Computed values

[HLE16] (100) B3N2As surface [I-4m2], 7.1 Å thick layer (remark: doubtful): electron work function = 5.15 eV
[DFT-PBEsol] IrPtGe [F-43m], Cu substituting for Pt, 1 in 8: average DOS within approximately ±0.4 eV of the Fermi level = 0.331 states/eV per atom
[DFT-PBEsol] LaMnF5 [C2/c], neutral V_{F} (next to 1 Mn), cell size N_atoms = 28 (remark: not the ground state; doubtful): theoretical largest eigenvalue gap in the neighborhood of the Fermi level = 0.961 eV
[DFT (LDA)] TaNbI6Br2 [C2]: theoretical energy band gap = 0.22 eV
[PET-OMAD-S (machine-learned potential)] MgPtPd2 [P4/mmm], Li_{Pd}, 1 in every 16 substituted: ΔE_sub = -0.30 eV
[HSE03] (010) In2GaAlS6 surface [C2/c], 7.8 Å thick layer: E_vac − E_VBM = 6.50 eV
[DFT-PBEsol] MgHgZn2S4 [I-42m], Cu_{Hg}, 1 in every 4 substituted (remark: doubtful): cell spin magnetic moment = 0.398 μB, maximum local spin moment = 0.149 μB
[mBEEF] CaY2HfAs4 [P2/m], La_{Ca}, 1 in every 4 substituted (remark: doubtful: it includes the strain energy of another functional's geometry): ΔE_sub = -0.85 eV